With r2SCAN, we obtain for the (10-11) surface of Y3VCo8 [R3m, rhombohedral] a surface energy of 1.64 J/m^2.
With r2SCAN, we obtain for the (0001) surface of Mo2O3 [R-3c, rhombohedral] a surface energy of 3.29 J/m^2.
With RPBE, we obtain for the (10-14) surface of ZrTaC2 [R-3m, rhombohedral] a RPBE-calculated oxygen adsorption energy ΔE_O* of 0.166 eV.
Calculations on BaSr8Ca18O27 [R-3m] with r2SCAN yield a shear modulus G of 70 GPa and a tensile modulus of 172 GPa.
Calculations on InAlS3 [P6_1, hexagonal] with r2SCAN+rVV10, without spin-orbit coupling, over all directions yield an electron band mass of 0.76 m_0.
Calculations on Ag40AlSb7S32 [Cm, monoclinic] with r2SCANh yield a formation energy from the elements of -0.23 eV atom⁻¹.
With HSE06, we obtain for Cd2GeSiP4 [I-4, tetragonal] a volume per atom of 21.9 Å³/atom.
Calculations on Sr2SnSe4 [Ama2] with r2SCAN+rVV10 yield a formation energy from the elements of -1.54 eV atom⁻¹.
With r2SCAN, we obtain for the (10-14) surface of BaHf(BO3)2 [R-3c] a surface energy of 0.78 J/m^2.
Calculations on the (0 1 0) surface of Ta3O2 [Aem2, orthorhombic] with r2SCAN yield a surface energy of 0.75 J/m^2.
With r2SCAN, we obtain for CaPd2Cu [I4/mmm, tetragonal] a formation energy from the elements of -0.38 eV atom⁻¹.
Calculations on the (0001) surface of rhombohedral Bi2Se3 [R-3m, rhombohedral] with HSE06, as a correction to r2SCAN+rVV10 yield an IP (HSE06, most stable facet) of 5.88 eV and a depth of the HSE06 conduction band minimum below the vacuum level of 5.06 eV.
Calculations on the (0 1 -1) surface of Mn13Fe2 [P-1, triclinic] with r2SCAN yield a work function φ of 3.98 eV.
Calculations on the (1 0 -1) surface of Hf2S3 [C2/m, monoclinic] with r2SCAN yield a work function φ of 3.89 eV.
With r2SCAN, we obtain for Zr4BN [P2/m, monoclinic] a shear modulus G of 55 GPa and a tensile modulus of 144 GPa.
Calculations on Cd4Te2SeS [I-4] with r2SCAN+rVV10 yield a shear modulus G of 14 GPa and a tensile modulus of 40 GPa.
With r2SCAN, we obtain for CoZr31N32 [Pm-3m, cubic] a volume per atom of 12.0 Å³/atom.
Calculations on the (120) surface of NaAg7Cd16Ga8S32 [Cm] with r2SCAN yield a surface energy of 0.45 J/m^2.
With r2SCAN, we obtain for a neutral O monovacancy in triple perovskite NaBa3Ir2O9 [P6_3/mmc, hexagonal] (O-rich conditions) an energy of formation of 2.58 eV.
Calculations on the (001) surface of ZnCo3Fe8O16 [P-4m2] with r2SCAN+U yield a H2O adsorption energy at a metal or metalloid cation site of -1.26 eV, a NH3 adsorption energy at a metal or metalloid cation site of -1.31 eV and a H2O adsorption energy minus NH3 adsorption energy on a metal/metalloid cation of 0.05 eV.
Calculations on the (0 0 1) surface of stannite Cu2ZnGeS4 with r2SCAN+rVV10 yield an electron affinity χ from a semilocal functional of 3.98 eV and a semilocal ionisation potential IP = E_vac − EV of 4.78 eV.
Calculations on NdNiP2 [I-4m2, tetragonal] with r2SCAN yield a volumetric mass density of 6.23 g/cc, a formation energy ΔEcp relative to the most competing phases of 36 meV per atom and a density of states at the Fermi energy of 0.35 per eV per atom.
With r2SCAN, we obtain for Bi3Ge6WO18 [P1, triclinic] an incompressibility of 38 GPa.
Calculations on a neutral Se monovacancy in InSiSe3 [R-3, rhombohedral] (Se-rich conditions) with r2SCAN+rVV10 yield an energy of formation of 2.54 eV.